Task: estimate the PBEsol result for Zn substituting for Cu (site 2 of 3) in Pd4AuCu3 in P4/mmm (1 in 12).
Answer: DOS near E_F (about ±0.4 eV) 0.817 states/eV per atom

Task: estimate the HSEsol result for a Nb-on-Ta substitution in a sheet of TaSe₂ (on 1 of 12 sublattice sites) (remark: doubtful: this k-mesh is coarse for a metal).
Answer: WF 5.64 eV

Task: estimate the PBEsol result for a (101) film of Th2Ge (about 12 Å thick, with Sn for the outermost Ge).
Answer: WF 3.41 eV

Task: estimate the r2SCAN+rVV10 result for a neutral Na vacancy in Na₂Pd₃O₄ in Immm, #71 (cell size N_atoms = 36).
Answer: calculated electronic gap between occupied and empty levels 0.000 eV

Task: estimate the MS0 result for a neutral B vacancy in CaPt₃PdB in P6/mmm, #191 (cell size N_atoms = 36).
Answer: DOS near E_F (about ±0.4 eV) 0.487 states/eV per atom

Task: estimate the r2SCAN result for In₂Al₂BP₅ in Cm, #8.
Answer: heat of formation -0.38 eV atom⁻¹

Q: What does TM give for FeB-type ZrGe?
A: The DOS near E_F (about ±0.4 eV) is 0.314 states/eV per atom.

Q: What does r2SCAN+D3(BJ)-ATM give for a neutral Ag interstitial in Ag14GaSn in Amm2 (32-atom cell, from the pure elements) (remark: doubtful: it includes the strain energy of another functional's geometry)?
A: The defect formation enthalpy ΔH_f is 1.64 eV.

Q: What does BEEF-vdW give for Zr substituting for Ta in TaMo3 in P4/nmm (1 in 8)?
A: The DOS near E_F (about ±0.4 eV) is 0.497 states/eV per atom.

Q: What does rVV10 give for a neutral native Sb interstitial in InSbCl₆ in P312, #149 (24-atom supercell, elemental reference states)?
A: The defect formation enthalpy ΔH_f is 1.69 eV.

Q: What does PET-OMat-S (machine-learned potential) give for HfPtSi₂ in Pmn2₁, #31?
A: The bulk modulus K is 158 GPa.

Q: What does PBEsol give for a Pd-on-Ni substitution (site 2 of 2) in RuNi₄Si₁₀ in C2/m, #12 (on 1 of 12 sublattice sites)?
A: The DOS near E_F (about ±0.4 eV) is 0.266 states/eV per atom.

Task: estimate the HISS result for the Zr₃Te (110) surface in P4/mmm, #123 (film thickness 5.2 Å).
Answer: DOS near E_F (about ±0.2 eV) 0.900 states/eV per atom

Q: What does PBEsol give for NbMoPd₄ in Pmmm, #47?
A: The DOS near E_F (about ±0.2 eV) is 0.640 states/eV per atom.

Q: What does rev-vdW-DF2 give for the Pt₃In₈Ga (111) surface in Pm3̄m, #221 (film thickness 11.1 Å) (remark: doubtful: it includes the strain energy of another functional's geometry)?
A: The surface energy is 0.76 J m⁻².

Q: What does WC give for CaHgI₂ in R3̄m, #166 (remark: doubtful: it relaxed to a cell whose proportions differ from the given one's by over 8%)?
A: The heat of formation is -1.29 eV atom⁻¹.

Q: What does r2SCAN+D3(BJ) give for a Pb-on-Ga substitution (site 1 of 8) in ordered GaTe₀.₁₂₅Se₀.₅S₀.₃₇₅ in P3m1, #156 (on 1 of 24 sublattice sites)?
A: The energy of substitution is 1.63 eV.

Q: What does LDA give for the IrSnSe (010) surface in P2₁/c, #14 (film thickness 9.5 Å) (remark: doubtful: it includes the strain energy of another functional's geometry)?
A: The surface energy is 1.49 J m⁻².

Q: What does PBEsol give for LiCdInTeSe₂ in P1, #1 (remark: doubtful)?
A: The mean electronic dielectric constant ε_∞ is 7.216 and the n_avg (long-wavelength limit, mean over directions) is 2.686.

Q: What does MACE-MPA-0 (machine-learned potential) give for a Bi-on-Te substitution in ordered Cd₀.₇₅Hg₀.₂₅Te in I4̄2m, #121 (on 1 of 16 sublattice sites)?
A: The energy of substitution is 1.26 eV.

Task: estimate the r2SCAN result for a Sb-on-P substitution in Pt₅NiP in P4/mmm, #123 (on 1 of 4 sublattice sites) (remark: not the ground state; doubtful).
Answer: DOS near E_F (about ±0.4 eV) 1.044 states/eV per atom

Task: estimate the SCAN result for a neutral Mg vacancy (9-fold site) in BaMg5Ga2 in Immm (32-atom cell, from the pure elements) (remark: doubtful: it includes the strain energy of another functional's geometry).
Answer: defect formation enthalpy ΔH_f 1.36 eV

Task: estimate the MACE-MPA-0 (machine-learned potential) result for a neutral Li interstitial in KTaO3 in C2/m (30-atom cell, from the pure elements).
Answer: defect formation enthalpy ΔH_f -0.16 eV

Q: What does LDA give for the PoGa₂Se₄ (100) surface in I4/m, #87 (film thickness 11.3 Å)?
A: The surface energy is 0.45 J m⁻².